DFT results

- Hf6Nb2MoIn3 (Cmmm): optPBE-vdW density of electronic states g(E) within roughly 0.4 eV on either side of the Fermi level 0.837 states/eV per atom
- HfPd5 (P2/m): r²SCAN+SOC density of electronic states g(E) within roughly 0.4 eV on either side of the Fermi level 0.474 states/eV per atom
- HfZrNiGa3 (R3m): DFT (PBEsol) density of electronic states g(E) within roughly 0.4 eV on either side of the Fermi level 0.776 states/eV per atom, maximum zone-centre phonon frequency ω_max of the modelled cell 302.4 cm⁻¹, energy relative to the composition-weighted average of Hf2NiGa3 and Zr2NiGa3 in their R-3m forms 1.415 meV per atom
- Ag2Au4In (Cm): vdW-DF2 density of electronic states g(E) within roughly 0.4 eV on either side of the Fermi level 0.321 states/eV per atom